## bixbyite indium oxide, molybdenum–magnesium defect pair (Mo(In)–Mg(In)), charge +1, spin 1/2, on the In site with 6 O at a mean 2.18 Å and the In site with 6 O at a mean 2.19 Å, about C1 symmetry, nucleus: In with 6 O at 2.12 to 2.27 Å, 3.4 Å from the atom with the most spin
r2SCAN on HSE06 geometries results
quadrupole coupling eQVzz/h of ¹¹⁵In: 118 MHz
net spin on the atom (in its Voronoi cell): 0.011 electrons

## IGZO (space group P2/m, no. 10), magnesium–lithium defect pair (Mg(Zn)–Li(Zn)), Ga and Zn ordered in rows, charge +1, spin 1, about Cs symmetry, nucleus: In with 6 O at 2.15 to 2.26 Å, 3.1 Å from the atom with the most spin, mean of 2 alike
r2SCAN on HSE06 geometries results
quadrupole coupling eQVzz/h of ¹¹⁵In: 194 MHz
net spin on the atom (in its Voronoi cell): -0.003 electrons

## m-hafnium oxide, nitrogen–indium defect pair (N(O)–In(Hf)), charge +3, spin 1/2, on the O site with 3 Hf at a mean 2.08 Å, about C1 symmetry, nucleus: In with 6 O at 2.07 to 2.26 Å, part of the defect, 2.93 Å from the atom with the most spin
HSE results
quadrupole coupling eQVzz/h of ¹¹⁵In: 141 MHz
field-gradient asymmetry η: 0.39
net spin on the atom (in its Voronoi cell): -0.001 electrons